PBEsol run on Ni3Al (Pm-3m), random substitution of aluminum by nickel, 12.0 per 100 lattice sites, i.e. 48% of the Al sublattice, ferromagnetic initialization (remark: any ferromagnetism of this host is weak, and may not be real) finished: N(EF) = 1.4 states/(eV atom)
DD-r2SCAN + one-dimensional multiphonon theory with HSE06 coupling run on cubic BAs (F-43m), Ni on B's site, net spin 2 μB at charge -1 and 1 μB at charge -2 (remark: from an extrapolated curve; such values missed their lab check badly, and real capture can be far faster) finished: electron capture cross-section σn at 300 K via direct multiphonon emission, defect charge q = -1 before capture = 4e-17 cm²
binary-encounter-Bethe (BEB) theory on Hartree-Fock orbitals with an ωB97M-V threshold run on gaseous AsEt, name: ethylarsenic (remark: this method missed its lab check) finished: total electron ionization (EI) cross-section maximum = 9.90 Å²
LC-ωPBE-D3(BJ)/SMD//B3LYP-D4 run on Si–Si scission by aqueous N(CH3)4⁺/OH⁻ in SiF3-SiH3 (Si cluster model), 3 additional explicit water molecules, 1 M preassociated etchant, alternative associative pathway, not the lowest path found (remark: this method missed its lab check; rough, as a constrained structure stands in for a saddle) finished: Gibbs free energy barrier at 25 °C (largest rise from the reactants or any preceding minimum) = 94.0 kJ mol⁻¹
r2SCAN with half a core hole run on indium zinc oxide (amorphous, 2 In per 1 Zn), O atom (neighbours Zn at 1.98 Å (which has 4 O), In at 2.16 Å (6 O), In at 2.19 Å (6 O), In at 2.30 Å (6 O)), sample 6, generated by quenching, no defect introduced, smeared by 1 eV, energy axis anchored to the peak position measured for ZnO (remark: not checked against measurements; a learned potential made the glass) finished: O K-edge XAS peak cross-section (1st of 3 peaks) = 1.23 Mb, O K-edge absorption cross section at the 2nd of 3 peaks = 0.81 Mb, peak absorption cross section σ_peak at the oxygen K edge (3rd peak out of 3) = 0.96 Mb
harmonic transition-state theory on optB88-vdW//rev-vdW-DF2 run on elementary step O2* → 2O* on Ir(111) in the presence of 7.8 CO* per nm², in-plane cell area 1.03 nm² (remark: the same calculation in rev-vdW-DF2 missed its lab check on clean surfaces' barriers; any barrier to entering the layer is left out) finished: log10 of the reactive sticking probability at 300 °C, assuming no blocking by the layer = 0.0
ωB97M-V/C-PCM//B3LYP-D4 run on Si-Br cleavage reaction between the HF2⁻ anion and halogen-etched silicon in aqueous media (cluster model: Si(SiH3)3-Br), 1 M etchant, 2 more waters treated explicitly, associative channel (remark: this method missed its lab check; rough, as its top isn't a saddle) finished: Gibbs free energy barrier at 25 °C (largest rise from the reactants or any preceding minimum) = 33.7 kJ mol⁻¹, lg(k/s⁻¹) per bond from Eyring theory at 25 °C and c(etchant) = 1 mol/L = 6.9
HSE06 ΔSCF on r2SCAN geometries run on m-HfO2, H_i-La_Hf, charge 0, atom: O with 1 H at 0.98 Å, 2 Hf at 2.18 to 2.20 Å, 1 La at 2.50 Å and 1 O at 2.57 Å, 1.0 Å from the defect (remark: such values missed their lab check) finished: O 1s core-level shift relative to the same site in the perfect crystal = 2.01 eV, ΔEB(O 1s) relative to the perfect-crystal O site average = 1.75 eV